Calculated properties

Within DFT-r2SCAN, MnTi2N3 (space group I4/mmm) is found to have a bulk modulus of 240 GPa.

Within DFT-r2SCAN, CaGdTl₂ (space group P4/mmm) is found to have a formation energy of -0.49 eV per atom.

Within r²SCAN+U, Ni-diopside (CaNiSi₂O₆) is found to have a formation energy of -2.88 eV per atom.

In₅Os(BO₃)₆ (space group P1̄) was studied in DFT-r2SCAN, where its formation energy equals -2.15 eV per atom.

Within DFT-r2SCAN, CsTi2TaS6 (space group P63/mcm) is found to have a formation energy of -1.53 eV per atom.

Within HSE06 with spin-orbit coupling where it matters, averaged at 300 K, over all directions, monoclinic Ga₂S₃ (space group Cc) (carriers: holes) is found to have a mean hole mass in HSE06 of 1.25 mₑ.

Al₃BN₄ (space group Cm) was studied in r²SCAN+rVV10, where its formation energy equals -1.36 eV per atom.

Within r²SCAN+rVV10, ZnV₂Si₂₁O₄₈ (space group C2) is found to have a density of 2.79 g/cm³, an energy above competing phases of 31 meV/atom and a cohesive energy of 6.40 eV/atom.

YAlO3 (space group Pbcm) was studied in DFT-r2SCAN, where its static dielectric constant equals 25.8. As measured, YAlO3 (phase not stated) has a static permittivity of 16 (77 K, at 10 GHz).

LuScO₃ (space group P1̄) was studied in DFT-r2SCAN, where its shear modulus equals 77 GPa and its Young's modulus equals 200 GPa.

Within DFT-r2SCAN, NaB₄N₄H (space group P2₁/c) is found to have a mean surface energy of the equilibrium shape of 0.34 J/m², a share of the equilibrium shape on its main form of face of 36 %, a flatness of the equilibrium shape of 2.09, an elongation of the equilibrium shape of 7.37, a sphericity of the equilibrium shape of 0.51 and a formation energy of a 5 nm particle of -1.019 eV per atom.

Within DFT-r2SCAN, a (001) slab of LiMoO₂ (space group P1̄) is found to have a surface energy of 1.13 J/m².

A (0001) slab of Mg₂RhTe₃ (space group P6₃/mmc) was studied in DFT-r2SCAN, where its surface energy equals 0.41 J/m².

Within DFT-PBEsol, Nd₂NiIn (space group Cmcm) (remark: 4f levels left out) is found to have a calculated band gap of 0.00 eV.

A (201) slab of LiLaPd₆B (space group P4₂/mmc) was studied in DFT-r2SCAN, where its surface energy equals 1.45 J/m².

Within DFT-r2SCAN, InPaN2 (space group R-3m) is found to have a net magnetic moment of 0.00 μB per atom.

Within vdW-DF3-opt2, W₃Se₂S₄ (space group Cm) is found to have a net magnetic moment of 0.00 μB per atom.

Li₆Ba₈Mg₂NF₂₃ (space group Imm2) was studied in DFT-HSE06, where its calculated band gap with spin-orbit coupling equals 3.41 eV.

Within DFT-r2SCAN, a neutral vacant Co site in Heusler Co₂MnSi (space group Fm3̄m) (Co-rich chemical potentials) is found to have a formation energy of 1.55 eV.

NbMoTcS₆ (space group P6₃/m) was studied in r²SCAN+rVV10, where its volume equals 18.4 Å³ per atom.

Ti₄Co₂Au₂Zn (space group I4/mmm) was studied in DFT-r2SCAN, where its bulk modulus equals 149 GPa.

Within DFT-r2SCAN, a (202̄1) slab of Hf₂W₃Al (space group P6₃/mmc) is found to have a surface energy of 2.77 J/m².

Within HSEsol, Fe₂₄TeS₄₇ (space group Pm) is found to have a density of 5.19 g/cm³ and an energy above competing phases of 25 meV/atom.

Within DFT-HSE06, ZnO (space group I4̄3m) is found to have a net magnetic moment of 0.00 μB per atom. Experiment gives ZnO (P63mc) a saturation moment per atom of 0.0045 μB (298 K, defect-induced, 480 nm sputtered oxygen-tuned film; thicker films diamagnetic, SQUID magnetometry).

Within r²SCAN+rVV10, NbInB (space group Cmcm) is found to have a density of 7.67 g/cm³, a cohesive energy of 5.63 eV/atom and a states at Fermi level of 0.41 per eV per atom.

Within DFT-r2SCAN, a neutral vacant S site in NaSr₄SnSe₂S₂ (space group P2/c) (S-rich chemical potentials) is found to have a formation energy of 4.94 eV.

Within G0W0 from r²SCAN (with r²SCAN's spin-orbit coupling added), SrCa₂GeI₂ (space group F222) is found to have a calculated least direct gap by G0W0 with spin-orbit coupling of 1.43 eV and a calculated excess of the least direct gap over the band gap by G0W0 with spin-orbit coupling of 0.00 eV.

PaIrSn (space group F-43m) was studied in DFT-HSE06, where its calculated least direct gap equals 1.08 eV.

Within DFT-r2SCAN, Sr4Ti4CN7 (space group P-42m) is found to have a volume of 14.7 Å³ per atom.

A (011) slab of NbW₃Mo₂ (space group Imma) was studied in DFT-r2SCAN, where its surface energy equals 3.31 J/m².

W₄CoB₄ (space group C2/m) was studied in DFT-r2SCAN, where its net magnetic moment equals 0.00 μB per atom.

Within DFT-HSE06, LuCuSe2 (space group P3m1) is found to have a calculated least direct gap of 2.40 eV.